Calculated properties

## ScInN2 [R-3m]
GGA-PBEsol results
lattice constant a: 3.246 Å
lattice constant c: 15.54 Å
density: 6.597 g/cm³
mean distance to the nearest neighbour: 2.260 Å
shortest distance from In to its first shell of neighbours: 2.317 Å
longest distance from In to its first shell of neighbours: 2.317 Å